| formula | space group | case | method | remark | result |
|---|---|---|---|---|---|
| (11-20) ScCu4P2 surface | R-3m, no. 166 | 3.9 Å thick | DFT (LDA) | - | density of states within about 0.2 eV of the Fermi energy 0.494 states/eV per atom |
| Y6Ru5Ag | Immm | (001) surface, 7.2 Å film | DFT-HSE06 | doubtful: it includes the strain energy of another functional's geometry | surface energy σ 1.8 J/m² |